Calculated properties

## Y8InSn5 (I-4)
r2SCAN meta-GGA results
Fermi-level DOS projected onto Y 4d orbitals (per eV per Y atom): 0.54
Fermi-level DOS projected onto In 5s orbitals (per eV per In atom): 0.014
Fermi-level DOS projected onto In 5p orbitals (per eV per In atom): 1.39
Fermi-level DOS projected onto Sn 5s orbitals (per eV per Sn atom): 0.012
Fermi-level DOS projected onto Sn 5p orbitals (per eV per Sn atom): 0.28